Simulation summary

ZnFeAlO4 (space group #74); r2SCAN+U; K/μ 2.14; longitudinal sound velocity 7.99 km/s; S-wave velocity V_S 4.29 km/s; Debye-averaged speed of sound 4.79 km/s; Debye temp. 660 K; minimum lattice thermal conductivity 2.0 W/(m·K)
Fe6Ni5Rh (space group Cmmm); r2SCAN; mean atomic volume 11.5 Å³/atom
YRu4Sn6 (space group #121), 119Sn Mössbauer parameters; r2SCAN; mean isomer shift δ with respect to CaSnO3 or SnO2 1.87 mm/s
CsRbCu2S2 (space group #11); r2SCAN+rVV10; bandgap pressure coefficient α_P -70.5 meV/GPa; calculated hydrostatic deformation potential of the gap (dE_g/dlnV) 1.38 eV; calculated derivative of the smallest direct gap with respect to ln V 1.38 eV; bulk modulus of elasticity 19.5 GPa
SrMgPdSn2 (space group P4/nmm); r2SCAN; bulk modulus 59 GPa
LiTlCa2Cl6 (space group #146); r2SCAN+rVV10; calculated electronic band gap 4.55 eV
ZrNiAuIn (space group F-43m); r2SCAN; mean Bader charge on zirconium atoms 1.63 e; mean Bader charge on nickel atoms -0.67 e; mean Bader charge on gold atoms -1.27 e; mean Bader charge on indium atoms 0.31 e
Li4InRh3O8 (space group #166); r2SCAN; mean atoms-in-molecules (AIM) basin volume for Li 3.1 Å³; mean atoms-in-molecules (AIM) basin volume for In 10.9 Å³; mean atoms-in-molecules (AIM) basin volume for Rh 11.8 Å³; mean atoms-in-molecules (AIM) basin volume for O 12.1 Å³
KFe3(HPO4)2(H2PO4)F2 (space group C2/c); r2SCAN+U shifted to the HSE06 gap; n(589 nm) at 28° from c 1.60; index of refraction for b-polarized light (589 nm) 1.62; index of refraction at 589 nm along a principal axis tilted 42° from a 1.64
CsNp(AsO4)2 (space group #147); r2SCAN+U; mean atomic volume 19.0 Å³/atom
LaIrSbO6 (space group P312); r2SCAN; modulus of rigidity 52.8 GPa; tensile modulus 141 GPa; Poisson coefficient 0.34; density 7.25 g/cm3; bulk modulus of elasticity 141 GPa; universal anisotropy index A^U 0.65
BaZnGe (space group #194); r2SCAN; electronic density of states at the Fermi level N(E_F) 0.17 per eV per atom
sodium zinc fluoride (space group #62); r2SCAN; number of 3d electrons per zinc atom in filled states 10; mean energy of the filled zinc 3d states measured from the valence band edge -3.13 eV; number of 2p electrons per fluorine atom in filled states 5.8; mean energy of the filled fluorine 2p states measured from the valence band edge -2.76 eV
Rb2TlIrO4 (space group #119); r2SCAN; electron effective mass for density of states calculations 1.8 m_e; effective density of states at the conduction band edge at 300 K 5.9e+19 cm⁻³; E(next same-spin CB) − E(lowest CB) 3.79 eV; energy separation to the opposite-spin conduction band minimum 0.43 eV; hole effective mass m_h* 4.1 m_e; m_dh* 3.7 m_e
LaPd3S4 (space group #223); r2SCAN; C11 152 GPa; C12 85.5 GPa; C44 37.4 GPa
LaZrNi8B2 (space group #191); r2SCAN (remark: metallic, and in good metals electrons carry most of the heat); K/μ 2.16; longitudinal sound velocity 5.90 km/s; S-wave velocity V_S 3.16 km/s; Debye-averaged speed of sound 3.52 km/s; Debye temp. 456 K; minimum lattice thermal conductivity 1.3 W/(m·K)
Sc5NiAl4 (space group P4/mmm); r2SCAN; interband ε_2 at 0.5 eV 32; interband ε_2 at 0.75 eV 25; interband ε_2 at 1 eV 22; interband ε_2 at 1.25 eV 25; interband ε_2 at 1.5 eV 28; interband ε_2 at 2 eV 24
RhIr3ZnB3 (space group #47); r2SCAN; resistivity–mean free path product along the worst axis 28.9 ×10⁻¹⁶ Ω m²
ScGeSbO6 (space group P42nm); r2SCAN shifted to the HSE06 gap; photon energy at which the direct absorption coefficient reaches 1 μm⁻¹ 4.48 eV; calculated absorption onset relative to the band gap 0.69 eV; photon energy at which the direct absorption coefficient reaches 10 μm⁻¹ 5.49 eV; direct absorption coefficient at 589 nm 0.00 per μm; ideal solar cell efficiency η (thickness L = 0.5 μm, direct absorption) 0.0 %
Ba5Ta2O9(O2) (space group C2/c); r2SCAN; bulk modulus 84 GPa
Ti5Al2C3 MAX phase; r2SCAN; plasma frequency 3.44 eV; rms electron group velocity at E_F 4.40 ×10⁵ m/s; figure of merit ρ_0λ 19.1 ×10⁻¹⁶ Ω m²; ω_p,min 1.50 eV; largest principal value of ω_p 4.07 eV; resistivity–mean free path product along the best axis 13.9 ×10⁻¹⁶ Ω m²
C28H26Cu2N6S4 (space group #2); r2SCAN+rVV10; m_h* along c 1.1 m_e
HfAg2Zn9 (space group #166); r2SCAN; C11 163 GPa; C12 95.2 GPa; C13 59.9 GPa; C33 184 GPa; C44 32.8 GPa; C14 11.9 GPa
CaMg4Pd5 (space group #123); r2SCAN; ΔE_f -0.68 eV atom⁻¹